Simulation summary

According to ωB97X-D3(BJ), gaseous SeCl(NiPr2)⁺ (doublet, cation of: chloro(diisopropylamido)selenium) (remark: the ion is at best metastable) has a Se-Cl distance of 2.106 Å, a Se-N distance of 1.772 Å and a Cl-Se-N angle of 102 degrees.